First-principles data

With GGA-PBEsol, we obtain for a neutral Ga interstitial in Hf2In4Ga in P4/mbm (28-atom cell, from the pure elements) a ΔE_f of 0.68 eV.